Computed values

According to DFT-LDA, a sheet of Hf2SnSe6 (P-31m) (1 layer) (remark: doubtful: the gap is so narrow that the bands may be crossed or inverted) has a theoretical band gap of 0.10 eV.
According to EAM (force field), Co4PtNi (#191) has a lowest ω_opt(Γ) (< 0 if imaginary) of -92.58 cm-1.